{"formula": "the gas-phase dissociative ionization e⁻ + PtCl2(tmeda) → PtCl2 + tmeda⁺ + 2 e⁻", "case": "tmeda: tetramethylethylenediamine", "xc": "r2SCAN-D4//ωB97X-D3(BJ)", "remark": "not checked against measurements", "thermochemical threshold energy at 0 K [eV]": 9.70}
{"formula": "monoclinic ZrO2", "sg": "P2_1/c", "case": "complex of silicon replacing zirconium and the oxygen self-interstitial, charge -1, spin 1/2, about C1 symmetry, nucleus: O with 1 Si at 1.63 Å and 1 Zr at 2.26 Å, part of the defect and with the most spin", "xc": "hybrid DFT (HSE06)", "remark": "this charge is never the stable one", "isotropic ¹⁷O hyperfine coupling a [MHz]": -93.3, "axial ¹⁷O hyperfine coupling b (A∥ = a + 2b) [MHz]": -79.2, "quadrupole coupling eQVzz/h of ¹⁷O [MHz]": -6.55, "field-gradient asymmetry η": 0.70, "net spin on the atom (in its Voronoi cell) [electrons]": 0.469, "net s spin on the atom (in its PAW sphere) [electrons]": 0.014}